## Ag5Sn (C2), -3% biaxial strain in the (100) plane
r2SCAN results
remark: without LO-TO splitting
top zone-centre optical mode: 172 cm^-1